DFT results

## C12H20CoN10O6 in No. 2
r2SCAN+rVV10 results
electron effective mass at 12° from [01−1]: 6.9 mₑ
electron effective mass at 18° from [011]: 34 mₑ

## AgCdRhCl6 in No. 163
r²SCAN results
E_form: -0.98 eV atom⁻¹

## Y4MgAg2Zn in No. 166
r²SCAN results
remark: metallic, and in good metals electrons carry most of the heat
Pugh's ductility index (B/G): 2.55
speed of longitudinal sound waves: 4.07 km/s
transverse sound velocity: 2.07 km/s
Debye velocity: 2.32 km/s
Debye temperature θD: 238 K
minimal lattice thermal conductivity (k_min): 0.54 W m-1 K-1

## YPdSn3 in No. 65
r²SCAN results
resistivity–mean free path product along the worst axis: 78.3 ×10⁻¹⁶ Ω m²